Simulation summary

According to PBE, Ni4As3Bi (Pmm2) (uniaxial [100] strain of -1.5%) has a longest center-to-vertex distance in the As coordination polyhedron of 2.782 Å and a mean transverse normal strain of 0.614 %. According to r²SCAN, Be3CoO4 (I-42m) has an E_f of -2.41 eV atom⁻¹. According to MACE-MPA-0 (machine-learned potential), GdScFe4 (F-43m) (remark: not the ground state) has a lowest ω_opt(Γ) (< 0 if imaginary) of 134.0 1/cm. At the MACE-MPA-0 (machine-learned potential) level, La2AsO2 (I4/mmm) shows an E_f of -2.79 eV atom⁻¹. At the PBEsol level, dipotassium hexachlorotungstate (K2WCl6) (Fm-3m) shows an average volume per atom of 25.2 Å^3/atom. At the PET-OMat-S (machine-learned potential) level, In4Te2SeS (Cm) shows a lowest ω_opt(Γ) (< 0 if imaginary) of -31.18 1/cm. According to SevenNet-0 (machine-learned potential), WSiC2 (P3m1) (-3% biaxial strain in the (0001) plane) has an E_strained − E_unstrained of 20.26 meV atom⁻¹ and a direction-averaged in-plane stress σip (positive for tension) of -10.26 GPa. At the MACE-MPA-0 (machine-learned potential) level, La4Y2O9 (C2/m) (under biaxial strain of +2% in the (001) plane) shows an E_strained − E_unstrained of 2.504 meV atom⁻¹ and a direction-averaged in-plane stress σip (positive for tension) of 1.225 GPa. At the r2SCAN+SOC level, wurtzite gallium monoarsenide (P63mc) shows a theoretical VBM–CBM gap of 0.51 eV. As measured, GaAs (sphalerite, F-43m) has a band gap of 1.42 eV (298 K). According to optB86b-vdW, cadmium tin diphosphide chalcopyrite (remark: doubtful: it includes the strain energy of another functional's geometry) has an E_f of -0.08 eV atom⁻¹. In experiments on CdSnP2 (I-42d), the formation enthalpy is -89.8 kJ/mol. According to PBE, a nanosheet of In3GaSe4 has a unit-cell parameter a of 4.002 Å, a cell length b of 6.944 Å, an average nearest-neighbor distance ⟨dNN⟩ of 2.607 Å, a geometric thickness (center to center of the outermost atoms) of 5.358 Å, a shortest bond length from Se to its first coordination sphere of 2.511 Å and a longest center-to-vertex distance in the Se coordination polyhedron of 2.698 Å. According to optB88-vdW, fcc elemental tantalum has a near-Fermi-level density of states (DOS, window half-width ≈ 0.2 eV) of 1.252 states/eV per atom and a mean Fermi speed of 5.535 10⁵ m/s. According to MACE-MPA-0 (machine-learned potential), HfTi2TaO8 (Pm) has a lowest ω_opt(Γ) (< 0 if imaginary) of 62.01 1/cm. At the WC level, SrTe2 (I4/mcm) shows a c44 of 21.32 GPa, a Poisson's ratio (Hill) of 0.278, a longitudinal wave speed cL in a polycrystal of 3.405 km/s, a polycrystalline transverse sound velocity of 1.887 km/s and a Debye temperature from elastic constants of 193.7 K. According to HSE06@PBE, Al3P2As (Pmm2) (sheared by +3.6% between the [001] and [100] axes) has a theoretical VBM–CBM gap of 1.88 eV. According to RPBE, SrAl2Si2 (P-3m1) has an average volume per atom of 23.2 Å^3/atom. At the optB88-vdW level, Sr2HfPbO6 (Fm-3m) (at 4.5 GPa) (remark: doubtful) shows an effective mass of electrons of 0.34 m₀. According to r²SCAN, Sr3HfMn2O9 (P4mm) (-2.25% biaxial strain in the (001) plane, other dimensions held) has a near-Fermi-level density of states (DOS, window half-width ≈ 0.4 eV) of 0.262 states/eV per atom, a largest atomic spin magnetic moment of 2.723 Bohr magnetons, an E_strained − E_unstrained of 17.91 meV atom⁻¹ and a direction-averaged in-plane stress σip (positive for tension) of -10.32 GPa. According to PET-OMat-S (machine-learned potential), SnSiGe2 (P3m1) (P3m1 configuration, 25% heteroatomic pairs) has an average volume per atom of 26.0 Å^3/atom. According to PBEsol, NbMoN2 (P-3m1) has an average volume per atom of 10.2 Å^3/atom. At the PBE+U level, CaVFeO4 (Pnma) shows a unit-cell parameter a of 9.303 Å, a cell length b of 3.064 Å and a cell length c of 10.83 Å. At the LDA level, potassium hydrogen fluoride (KHF2) (I4/mcm) (under biaxial strain of -2.4% in the (110) plane) shows a total (electronic + ionic) dielectric constant of 5.0. According to rigid-ion Morse (force field), tetragonal zirconium oxide (uniaxial [110] strain of +1.5%) (remark: doubtful) has an E_strained − E_unstrained of 4.815 meV atom⁻¹ and a uniaxial stress σ (positive in tension) of 9.297 GPa. At the PBEsol level, NaGaSe2 (I4/mcm) (constrained to the NaGaTe2 lattice) shows an average nearest-neighbor distance ⟨dNN⟩ of 2.707 Å and an average Se-site bond length (2 nearest neighbors) of 2.485 Å.